- Cu (space group Fm-3m), ordered alloy with Nb on 1 of 16 Cu sites, neutral Cu15Nb cell of symmetry Im-3m, in tension along [110], other stresses relaxed: r²SCAN transverse strain (along [001], at 1% tensile strain) -0.9 %, transverse strain (along [001], at 2.5% tensile strain) -2.3 %, transverse strain (along [001], at 5% tensile strain) -5.0 %, transverse strain (along [001], at 6.2% tensile strain) -6.4 %, transverse strain (along [001], at 7.5% tensile strain) -8.1 %, transverse strain (along [001], at 10% tensile strain) -12.4 %